With SevenNet-l3i5+D3(BJ) (machine-learned potential), we obtain for Mg$_{6}$S$_{2}$Te$_{3}$Se [P1] (remark: without LO-TO splitting) an ω$_{max}$(Γ) of 340 cm-1.

With HSE, we obtain for Ba2CoAuN [P4/mmm] (at 1.5 GPa) (remark: without LO-TO splitting) an ω$_{max}$(Γ) of 782 cm-1.

With GGA-PBEsol, we obtain for IrW$_{7}$ [C2/m] (remark: without LO-TO splitting) an ω$_{max}$(Γ) of 214 cm-1.

Calculations on BaCa3Zn4Ge4 [C2/m] (-2.4% uniaxial strain along [001], other dimensions held) with r²SCAN (remark: without LO-TO splitting) yield an ω$_{max}$(Γ) of 252 cm-1.

Calculations on Li$_{4}$Na$_{2}$PSb [Pmm2] with PBEsol+D4 (remark: doubtful: it relaxed to a cell whose proportions differ from the given one's by over 8%; without LO-TO splitting) yield an ω$_{max}$(Γ) of 452 cm-1.

With WC, we obtain for Pt$_{2}$Na$_{3}$KH$_{4}$ [P-4m2] (remark: without LO-TO splitting) an ω$_{max}$(Γ) of 2020 cm-1.

Calculations on NiAs-type SnIr (+1% equibiaxial strain in (11-20)) with optB88-vdW (remark: without LO-TO splitting) yield an ω$_{max}$(Γ) of 164 cm-1.

With HSE, we obtain for MgInCu3Ag [R3m] (remark: without LO-TO splitting) an ω$_{max}$(Γ) of 275 cm-1.

With MACE-MPA-0+D3(BJ) (machine-learned potential), we obtain for Bi$_{2}$Cu$_{2}$O$_{2}$SSe [P4mm] (uniaxial strain ∥ [001]: +1.2%) (remark: without LO-TO splitting) an ω$_{max}$(Γ) of 418 cm-1.

With B3LYP, we obtain for Rb2PtSe2 [Immm] (+1.2% biaxial strain in the (100) plane) (remark: without LO-TO splitting) an ω$_{max}$(Γ) of 203 cm-1.

With r2SCAN+D3(BJ), we obtain for Sb$_{2}$Se$_{2}$Te [R3m] (uniaxial strain ∥ [1-100]: +1.2%) (remark: without LO-TO splitting) an ω$_{max}$(Γ) of 194 cm-1.

Calculations on FeB-type HfSi (sheared by +1.12% between the [010] and [100] axes) with r²SCAN (remark: without LO-TO splitting) yield an ω$_{max}$(Γ) of 409 cm-1.